First-principles data

- BN (space group F-43m), interstitial Al: r2SCAN with HSE06 band edges (remark: a lower state may be missing; the guest may have taken a host atom's site; a further charge may be stable) highest stable charge state 3 e, lowest stable charge state -1 e
- β-Si3N4(0001) surface terminated with 6.0 NH2 and 6.0 NH per nm², band of the umbrella of CH3 bonded to Si (2 modes per cell) at the reacting site after the step N-H* + SiMe2(NMe2)2 → N-SiMe2(NMe2)* + HNMe2, 1.5 nm² cell: GGA-PBEsol (remark: not checked against measurements; the product may have lower forms; rough, from few k-points) absolute IR intensity A per cell (E ∥ surface, both directions summed) 100 km/mol
- zinc-blende SiGe (space group F-43m), B on Ge's site next to a vacancy of Si, an ordered alloy, charge -1, spin 1, about C3v symmetry, nucleus: Ge with 3 Si at 2.42 Å, with the most spin, mean of 3 alike: PBEsol on HSE06 geometries (remark: the ground state is unsure) Voronoi spin population of the atom 0.244 electrons
- hydrogenated amorphous silicon carbonitride (SiCN:H) with 21% H (modelled as Si46N32C26H28), one Kr atom, at one cell's bottleneck, in a ring of 11 Si, 5 C and 6 N atoms, centred 1.73 Å from the nearest atom of the undisturbed glass, closest contact Kr to H 2.34 Å: transition-state theory on r2SCAN+rVV10 (remark: not checked against measurements; the glass is a bond-switching model; uncertain by an order of magnitude or more; a real film may be far more permeable) decadic logarithm of the gas permeability coefficient in mol·m⁻¹·s⁻¹·Pa⁻¹ for that cell at infinite dilution and 25 °C -33.6, decadic logarithm of the gas permeability coefficient in mol·m⁻¹·s⁻¹·Pa⁻¹ for that cell at infinite dilution and 200 °C -26.4, decadic logarithm of the gas permeability coefficient in mol·m⁻¹·s⁻¹·Pa⁻¹ for that cell at infinite dilution and 400 °C -22.7
- gas-phase dissociation Zn(NEt2)2 → Zn(NEt2) + NEt2: PBE0-D3(BJ)//ωB97X-D3(BJ) (remark: not checked against measurements) bond strength (BDE, 0 K) 3.00 eV
- tantalum(III) nitride (TaN) (space group P-6m2), Ti_i migration: PBEsol on r2SCAN geometries (remark: not checked against measurements; a lower path may be missing) migration energy in the (001) plane 2.08 eV, upper limit on the migration energy for diffusion in all three dimensions 2.53 eV, solution energy at the highest saddle point, relative to bulk Ti 12.89 eV
- clean TiN(100) surface, surface Ti atom (bonded to 5 N, and to O of the adsorbate; level with the adsorbate-free surface's top heavy atom) beside intact adsorbed N2O, coverage 0.86 per nm²: r2SCAN on r2SCAN+rVV10 geometries (remark: at best metastable, as a reacted form is lower) net Bader charge of the titanium atom in the ground state 1.94 e, Bader atomic charge q(Ti) in the core-hole final state, hole charge counted 1.55 e
- Rb–Cd pair (neutral atoms, isolated), lowest electronic state found, relative to the separate atoms: scalar-relativistic MP2 (remark: not checked against measurements) interaction potential at an internuclear distance of 0.9 Å 334.9 eV, interaction potential at an internuclear distance of 1 Å 210.0 eV, interaction potential at an internuclear distance of 1.1 Å 136.1 eV, interaction potential at an internuclear distance of 1.2 Å 90.76 eV, interaction potential at an internuclear distance of 1.3 Å 61.83 eV, interaction potential at an internuclear distance of 1.4 Å 42.80 eV
- the reaction CHOH* → CH* + OH* on Si-terminated ZrSi2(021) (axes c < a < b): harmonic transition-state theory on RPBE//rev-vdW-DF2 log10 of the forward rate coefficient in s⁻¹ at 200 °C 4.5, log10 of the forward rate coefficient in s⁻¹ at 300 °C 6.0, log10 of the forward rate coefficient in s⁻¹ at 400 °C 7.1, log10(k_rev/s⁻¹) at 300 °C, per site at unit coverages -12.0
- H2_ads → 2 H_ads on Ru(0001) (preadsorbed acac, 2.5 nm⁻²), 1.59 nm² cell, acac: acetylacetonate: r2SCAN+rVV10//rev-vdW-DF2 (remark: not checked against measurements) reaction energy for separately adsorbed reactants and products -0.73 eV
- amorphous SiO2 with 4.1×10¹⁴ OH/cm², reaction [C2F3O2]* + MoCl5 → Cl* + [C2F3O2]MoCl4 at a full inhibitor layer of CF3COOH (bound by CF3COOH + OH* → C2O2F3* + H2O; 3.4 per nm²), less one molecule per cell,, 1.45 nm² cell, gas at 10 Pa: transition-state theory on rev-vdW-DF2//r2SCAN+rVV10 (remark: not checked against measurements; one patch of a glass that a learned potential made; the slab has a lower form; with estimated vibrations) log10[k(400 °C)/s⁻¹] for the adsorbed precursor state reacting -1.6
- free-standing wurtzite (P6_3mc) AlN(0001) slab with 7 cation layers, bare: LDA on r2SCAN+rVV10 geometries (remark: not checked against measurements; unsure, as the film's gap is nearly or fully closed in r2SCAN+rVV10; it may have no barrier to the lower form; only metastable) E_vac(P+ face) − E_vac(P− face) -2.41 eV